Calculated properties

| formula | functional | remark | result |
|---|---|---|---|
| amorphous SiAlSrOx (Si:Al:Sr = 57:26:17) | a learned potential | - | density 2.778 g/cm³; number density 69.36 atoms/nm³; mean coordination of the cations 4.547 |
| amorphous TiMgZrOx (Ti:Mg:Zr = 50:34:16) | r2SCAN+rVV10 | a learned potential made the glass | density 4.072 g/cm³; Young's modulus 137 GPa; mean coordination of the cations 5.68; mean bond length 2.015 Å; formation energy -3.29 eV/atom |
| amorphous Hf64Al31Ti5 oxide | r²SCAN | a learned potential made the glass | static dielectric constant 16.2 |
| amorphous AlZnBOx (Al:Zn:B = 39:38:23) | r²SCAN | a learned potential made the glass | static dielectric constant 8.56 |
| amorphous SiAlMgOx (Si:Al:Mg = 46:36:18) | r2SCAN+rVV10 | a learned potential made the glass | density 2.757 g/cm³; Young's modulus 103 GPa; mean coordination of the cations 4.30; mean bond length 1.773 Å; formation energy -3.05 eV/atom |
| amorphous lanthanum silicon oxide (Si/(La+Si) = 0.13) | r2SCAN+rVV10 | a learned potential made the glass | density 5.938 g/cm³; Young's modulus 78.2 GPa; mean coordination of the cations 6.28; mean bond length 2.401 Å; formation energy -3.62 eV/atom |
| amorphous Ge–Se (42 at.% Ge and 58 at.% Se) | r2SCAN with HSE06's shift | a learned potential made the glass; this method failed a lab check: Tauc gap, between like materials | calculated Tauc gap 1.28 eV |
| amorphous HfLaAlOx (Hf:La:Al = 58:34:8) | r2SCAN+rVV10 | a learned potential made the glass | density 7.859 g/cm³; Young's modulus 118 GPa; mean coordination of the cations 6.38; mean bond length 2.241 Å; formation energy -3.73 eV/atom |